Calculated properties

We ran r2SCAN with semicore states on a Zn atom (bonded to 5 O at 1.91 to 2.49 Å) in a-GaZnO (Ga:Zn = 2:1) (defect-free, quenched sample 2) (remark: such values missed their lab check; a learned potential made the glass) and found that its C_Q(⁶⁷Zn) is -29.0 MHz. When the first transition state in the aqueous oxidation of the Si-Ge bond of SiH3-GeH3 (a cluster model of SiGe) by H2O2 (3 further explicit waters, etchant at 1 mol/L, multistep oxidation; at this point: Si-O forms and 2 H transfers) is calculated with ωB97M-V/SMD//B3LYP-D4, the WBI of the Si–Ge bond to the leaving group is 0.94, the IAO net charge q(Si) of the central atom is 0.53 e, the intrinsic atomic orbital (IAO) charge of the departing germanium is 0.17 e and the Wiberg bond index (WBI) for the incipient Si–O bond is 0.26. When indium interstitial in amorphous SiO2 (charge +1, mean over cells) is calculated with HSE06 on r2SCAN geometries (remark: the same calculation in r2SCAN missed its lab check; a learned potential made the glass), the overall barrier to travel 10 Å from the most stable position is 0.84 eV. We ran PBE0-D3(BJ)//ωB97X-D3(BJ) on gaseous GaCl3(NCMe) (name: (acetonitrile)trichlorogallium) (remark: not checked against measurements) and found that its vertical IP is 10.21 eV, its AIE is 9.69 eV, its adiabatic EA (anion relaxes to weakly associated fragments) is 1.57 eV and its vertical detachment energy of the anion (weakly bound fragments) is 3.73 eV. We ran PBEsol at r2SCAN's lattice on the H–C complex (H_i–C_O) in polar orthorhombic HfO2 [Pca21, No. 29] (charge -1, at a 4-fold site of O, C1 symmetry, local vibrational mode: the 2nd highest of 3, a bend or wag of H across its bond to C) and found that its harmonic wavenumber is 1006 cm⁻¹. We ran DFT (r2SCAN) on diffusive transport of hydrogen along the Rh(111)/TiN(111) coincidence interface (TiN terminated by N) (matched at 16:13 surface cells, rotated by 13.9°, TiN strained by -0.4% and -0.4%) (remark: this method missed its lab check; an idealized interface) and found that its [-101] diffusion activation energy, migration plus any defect formation is 0.32 eV, its [1-21] diffusion activation energy, migration plus any defect formation is 0.32 eV, its change in diffusion activation energy from bulk to boundary (direction of lowest activation energy) is -0.05 eV and its activation enthalpy of s·δ·Dgb relative to volume diffusion, lowest-energy direction is -0.08 eV. We ran PBE0-D3(BJ) on the gas-phase reaction Zr(NMe2)3(OMe) → Zr(NMe2)3 + OMe (remark: not checked against measurements) and found that its BDE at 298 K is 456.9 kJ mol⁻¹ and its ΔS(298 K, 1 bar) for the reaction is 153 J/(mol K). When the gas-phase reaction BH2(SiMe3) → BH2 + SiMe3 is calculated with a collision-limit estimate on ωB97M-V//PBE0-D3(BJ) (remark: not checked against measurements), the upper bound on log10(k∞/s⁻¹) at 200 °C is -23.2, the upper bound on log10(k∞/s⁻¹) at 300 °C is -16.0 and the upper bound on log10(k∞/s⁻¹) at 400 °C is -11.1. When Cd(OH)4²⁻ (aq) (tetrahedral, singlet) is calculated with ωB97M-V/SMD//B3LYP-D4 with no outer waters (remark: a structure keeps a stray imaginary mode), the Cd–OH Wiberg bond index (min) is 0.18 and the max. WBI(Cd–OH) is 0.19. We ran transition-state theory on optB88-vdW//r2SCAN+rVV10 (no better than guessing on published processes) on the initial uptake of (benzene)(1,3-cyclohexadiene)ruthenium after the inhibitor bis(dimethylamino)dimethylsilane (100 Pa; a layer with a one-molecule gap in each cell wherever it stays, which leaves SiOCH with none) on bare Ru(0001) against SiOCH (modelled by methylated amorphous SiO2 with 2.8 Si-CH3 and 1.4 OH per nm²) (precursor at 10 Pa) (remark: r2SCAN+rVV10 missed its lab check on sticking probabilities; first steps on ideal surfaces, not a film's selectivity; one patch of a glass that a learned potential made; the limits are for a further step that takes 1 s or no time; the slab may have a lower form; this approach missed its lab check on selectivity; uptake on Ru(0001) may be too high; uptake on SiOCH may be too low) and found that its lower bound on the orders of magnitude by which uptake is faster on Ru(0001) than on SiOCH at 150 °C is 7.2, its lower bound on the orders of magnitude by which uptake is faster on Ru(0001) than on SiOCH at 250 °C is 7.1, its lower bound on the orders of magnitude by which uptake is faster on Ru(0001) than on SiOCH at 350 °C is 6.9, its log10(uptake rate on Ru(0001) / uptake rate on SiOCH) at 150 °C, upper limit is 10.0, its log10(uptake rate on Ru(0001) / uptake rate on SiOCH) at 250 °C, upper limit is 11.8 and its log10(uptake rate on Ru(0001) / uptake rate on SiOCH) at 350 °C, upper limit is 13.1. We ran r2SCAN on r2SCAN+rVV10 geometries on an N atom (in C4H12NSi; bonded to 2 C and Si) of the adsorbed product of the step Si-H* + SiH2(NEt2)2 → Si-SiH2(NEt2)* + HNEt2 on Si(100)-(2×1), with one H on each dimer atom (coverage 0.85 per nm²) (remark: the product may have lower forms) and found that its net Bader charge of the nitrogen atom in the ground state is -1.59 e, its Bader charge on N in the core-hole state, including the charge of the hole is -1.35 e and its screening electrons gained by the adsorbate with the core hole (Bader count, which overstates charge transfer) is 0.60. When the reaction H2O* + O* → 2 OH* on Ru(0001) precovered with 11.8 O per nm² (1.02 nm² cell) is calculated with rev-vdW-DF2 (remark: this method missed its lab check on clean surfaces' barriers), the reverse barrier referenced to the products adsorbed separately is 0.47 eV and the transition-state energy relative to that on the clean surface, both referenced to the gas phase is 1.23 eV. We ran HSE06 on r2SCAN+rVV10 geometries on a vacuum-separated ZrO2 (101) slab containing 6 cation planes and constructed from the non-centrosymmetric orthorhombic structure (space group Pca2_1) (polar axis c, with 1 × (OH⁻ added on the positive face and H⁺ added on the negative face) per 37 Å² cell) (remark: this method missed its lab check; sensitive to the arrangement of H; the k-mesh can miss a band edge) and found that its E_vac − E_VBM(bulk) at the positive polar surface is 6.95 eV and its IP (bulk VBM, P⁻ surface) is 6.92 eV. We ran ωB97M-V/SMD//B3LYP-D4 on Si(NH2)3-N(CH3)SiH3 (solvent: water) (before any attack on the bond shown by the dash) and found that its WBI of the Si–N bond to the leaving group is 0.72, its IAO net charge q(Si) of the central atom is 1.73 e, its intrinsic atomic orbital (IAO) charge of the departing nitrogen is -1.03 e, its HOMO energy level (E_HOMO) is -8.872 eV and its LUMO energy (may be a diffuse state) is 0.859 eV. We ran DFT (LDA) on polar orthorhombic (Pca21) HfO2 with Mg on 3.12% of the cation sites and compensating vacancies on 1.56% of the O sites (stress-free, one quasi-random Hf31MgO63 cell, uniform polarization reversal with the polar and spacer layers swapping roles) (remark: not checked against measurements; another path to the same state is lower) and found that its ferroelectric switching barrier is 139.9 meV per formula unit. We ran harmonic transition-state theory on RPBE//rev-vdW-DF2 on the reaction NH2* + O* → NH* + OH* on Si-terminated hexagonal MoSi2(10-11) and found that its lg(kf/s⁻¹) at 200 °C, site-normalised, unit coverages is 2.5, its lg(kf/s⁻¹) at 300 °C, site-normalised, unit coverages is 4.5, its lg(kf/s⁻¹) at 400 °C, site-normalised, unit coverages is 5.9 and its log10 of the reverse rate constant in s⁻¹ at 300 °C, per site at unit coverages is 9.0. We ran ωB97M-V//ωB97X-D3(BJ) on Si(SiH3)3 → Si(SiH3)2 + SiH3 (gas phase) (remark: not checked against measurements) and found that its 0 K bond dissociation energy is 2.54 eV. When tetragonal (P42/nmc) HfO2 with Mg on 3.12% of the cation sites and compensating vacancies on 1.56% of the O sites (clamped to the polar phase's (001) plane at -3% biaxial strain, in its own lowest orientation, one quasi-random Hf31MgO63 cell) is calculated with r2SCAN+rVV10 (remark: not checked against measurements; the tetragonal cell is distorted, and is tetragonal only on average), the min(apc, bpc, cpc) is 4.865 Å, the second-longest pseudocubic lattice parameter is 5.066 Å and the longest pseudocubic lattice parameter is 5.231 Å. When Si vacancy (v_Si) diffusion in TiSi2 [Fddd, No. 70] (self-diffusion, axes a < b < c) is calculated with RPBE on r2SCAN geometries (remark: not checked against measurements; activation energies built on it missed their lab check), the migration energy in the (001) plane is 0.43 eV and the upper bound on the barrier to 3D long-range migration, Em is 0.68 eV. When the gas-phase reaction GaMe2(OiPr) + NH3 → GaMe(NH2)(OiPr) + CH4 is calculated with r2SCAN-D4//PBE0-D3(BJ) (remark: not checked against measurements; the barrier from the reactants' complex may be much higher), the enthalpy of activation at 298 K (one step, relative to separated reactants) is 70.4 kJ mol⁻¹. When the gas-phase reaction Mg(iPr-amd)2 + H2O → Mg(OH)(iPr-amd) + HiPr-amd (iPr-amd: N,N'-diisopropylacetamidinato) is calculated with ωB97M(2)//PBE0-D3(BJ) (remark: not checked against measurements), the enthalpy change of the reaction at 298 K is 59.3 kJ mol⁻¹. When an In atom (bonded to 5 O at 2.10 to 2.18 Å) in low-density a-InGaZnO4 (ρ = 5.53 g/cm³) (defect-free, quenched sample 2) is calculated with r2SCAN with semicore states (remark: such values missed their lab check, which had only other elements; a learned potential made the glass), the ¹¹⁵In NMR quadrupolar coupling parameter C_Q is 191 MHz. When an O atom (bonded to 3 In and 1 Zn at 1.98 to 2.19 Å) in a-InZnO (In:Zn = 1:3) (defect-free, quenched sample 2) is calculated with r2SCAN with semicore states (remark: such values missed their lab check; a learned potential made the glass), the electric quadrupole coupling constant C_Q of the O-17 nucleus is -1.40 MHz. When substitutional N (N_Cu) in the off-centre configuration in Al3Cu2 [P-3m1, No. 164] is calculated with LAK + defect scattering theory (remark: not checked against measurements), the average residual resistivity per at.% over crystal directions, dilute limit is 31.4 μΩ cm per at.%. We ran HSE06 on r2SCAN+rVV10 geometries on Zn-doped tetragonal (P42/nmc) Hf0.5Zr0.5O2 with Zn on 9.38% of cation sites and compensating vacancies on 4.69% of O sites (stress-free, one quasi-random Zr15Hf14Zn3O61 cell) (remark: not checked against measurements; the tetragonal cell is distorted, and is tetragonal only on average) and found that its computed energy gap (counting any defect levels) is 5.41 eV. When an O atom (bonded to 4 Zn; 3.61 Å from the defect) at an O vacancy (charge 0; the missing O was bonded to 1 In, 1 Ga and 2 Zn; nearest metals Ga at 1.7 Å, Zn at 1.9 Å, Zn at 2.0 Å, In at 2.9 Å and Ga at 3.2 Å) in a-InGaZnO (In:Ga:Zn = 4:2:3) is calculated with LAK on r2SCAN geometries (remark: such values missed their lab check; a learned potential made the glass), the electric quadrupole coupling constant C_Q of the O-17 nucleus is -1.51 MHz. When a surface N atom (bonded to 2 H and Si, and to Al of the adsorbate; donating 2 H bonds to N; level with the adsorbate-free surface's top heavy atom) beside intact adsorbed AlMeCl2 on β-Si3N4(0001) with 6.0 NH2 and 6.0 NH per nm² (coverage 0.67 per nm²) is calculated with r2SCAN on r2SCAN+rVV10 geometries, the net Bader charge of the nitrogen atom in the ground state is -1.76 e and the Bader charge on N in the core-hole state, including the charge of the hole is -1.52 e. When a-Al2O3/a-InGaZnO4 interface with a nearby oxygen vacancy (6.4 Å into the amorphous InGaZnO4 from interface 1, total charge +2, reaction: H in the O vacancy + H on a nearby anion → the vacancy + H2) is calculated with r2SCAN + harmonic transition-state theory (remark: one path at one site in one model; only H's modes are counted; no tunnelling; not checked against measurements), the forward-rate isotope ratio, H over D, at T = 125 °C is 2.6, the forward-rate isotope ratio, H over D, at T = 400 °C is 1.9, the reverse H/D kinetic isotope effect at 125 °C is 2.1 and the reverse H/D kinetic isotope effect at 400 °C is 1.9. We ran HSE06-D3(BJ)//r2SCAN+rVV10 on the reaction C4H11O2Si* + H* → C4H10 + H2O2Si* at a full inhibitor layer of butyltrihydroxysilane (bound by Si(nBu)(OH)3 + H* → SiC4H11O2* + H2O; 2.8 per nm²) on amorphous SiO2 with 4.1 OH per nm² (1.45 nm² cell) (remark: r2SCAN+rVV10 missed its lab check on layers' densities and losses; one patch of a glass that a learned potential made; the slab has a lower form) and found that its ΔE_rxn (adsorbed products) is -0.94 eV, its reaction energy with products at infinite separation is -0.54 eV and its desorption energy of the gaseous by-product is 0.40 eV. When H2 adsorbed on Al-terminated RuAl(100) is calculated with RPBE//rev-vdW-DF2 (remark: the same calculation in rev-vdW-DF2 missed its lab check), the adsorption energy E_ads (negative = bound) is 0.01 eV. We ran DFT (r2SCAN) on polar orthorhombic Hf0.5Zr0.5O2 (space group Pca2_1) with 6.25% of the cations replaced by Ga and 3.12% of the anions replaced by F (stress-free, one quasi-random Hf15Zr15Ga2O62F2 cell) (remark: not checked against measurements) and found that its Hill-averaged bulk modulus is 193 GPa and its VRH shear modulus is 99 GPa. When the reaction BH3* → BH2* + H* on Rh(111) is calculated with harmonic transition-state theory on RPBE//rev-vdW-DF2, the log10 k_fwd (s⁻¹) at 200 °C is 13.0, the log10 k_fwd (s⁻¹) at 300 °C is 13.1, the log10 k_fwd (s⁻¹) at 400 °C is 13.1, the log10 of the reverse rate constant in s⁻¹ at 300 °C, per site at unit coverages is 10.7 and the log10 of the reactive sticking coefficient at 300 °C is 0.0.